DFT results

Calculations on AgLaNaY (P4mm) with DFT-LDA yield a formation enthalpy of 0.00 eV/atom.
Calculations on GeO4Sn (Cc) with WC (remark: doubtful: it includes the strain energy of another functional's geometry) yield a formation enthalpy of -1.46 eV/atom.
Calculations on BaGaPtZn2 (I4mm) with HSE06 hybrid DFT yield a formation enthalpy of -0.53 eV/atom.
Calculations on GeVW (P-62m) with PET-OMAD-S (machine-learned potential) yield a formation enthalpy of -0.06 eV/atom.